With vdW-DF2, we obtain for trigonal Hf2SnSSe5 (P3m1) (uniaxially strained by +1.6% along [11-20]) an energy relative to the unstrained cell of 1.947 meV/atom and a uniaxial stress, positive in tension of 1.399 GPa.

Calculations on trigonal LiAlS2 (P-3m1) with r2SCAN+SOC yield a calculated band gap of 3.28 eV.

With r2SCAN, we obtain for tetragonal Hf2Ge (I4/mcm) (ε_biax = -2% in the (001) plane) (remark: doubtful) an energy relative to the unstrained cell of 15.56 meV/atom.

With LDA, we obtain for alpha-GeTe (R3m) (+1% uniaxial strain along [1-100]) a lowest optical phonon at the zone centre (negative if imaginary) of 72.68 cm⁻¹.

Calculations on hexagonal IrZnIn2 (P63/mmc) with PBEsol yield an elastic constant C33 of 230.7 GPa, an elastic constant C44 of 41.36 GPa, a Poisson's ratio (Hill average) of 0.350, a longitudinal speed of sound in a polycrystal of 4.092 km/s, a transverse speed of sound in a polycrystal of 1.965 km/s and an elastic Debye temperature of 250.3 K.

Calculations on trigonal LiTlS (P3m1) with PBEsol yield a formation energy of -0.74 eV/atom.

Experiment gives unstrained CsF (Fm-3m) a band gap of 9.8 eV (single crystal, direct). Calculations on rock salt CsF (Fm-3m) (ε_biax = +1.5% in the (001) plane) with PBEsol yield a calculated band gap of 5.28 eV.

Calculations on trigonal Mg2Al2Se3Te2 (P-3m1) with rVV10 yield an elastic constant C33 of 53.71 GPa, an elastic constant C44 of 11.65 GPa and a Poisson's ratio (Hill average) of 0.274.

Calculations on zinc blende BeSe (ε_biax = -0.5% in the (001) plane) with PET-OMat-S (machine-learned potential) yield a volume of 17.3 Å³/atom.

Calculations on tetragonal Cu6Zn2N (P4/mmm) with SevenNet-0 (machine-learned potential) yield a formation energy of 0.11 eV/atom.

With optB88-vdW, we obtain for orthorhombic ScIn2AlN4 (Cmmm) (uniaxial [001] strain of -3%, laterally clamped) a calculated smallest direct gap of 1.225 eV.

With LC-ωPBE, we obtain for AgLu2AsSe2 (I-4m2) (on the lattice of AgIn2AsSe2) a calculated band gap of 6.41 eV.

With HISS, we obtain for tetragonal W5Ti3 (P-4m2) a volume of 16.0 Å³/atom.

With PBEsol, we obtain for rhombohedral KAgF6 (R-3m) (at p = 1.5 GPa) (remark: without LO-TO splitting) a highest zone-center phonon frequency of 624 cm-1.

With PBEsol, we obtain for rhombohedral CsNCO (R3m) (remark: doubtful) a hole mass (harmonic mean over directions) of 2.657 m_e.

With rev-vdW-DF2, we obtain for monoclinic Ni2AuZn (C2/m) a net magnetic moment of 0.13 μB/atom.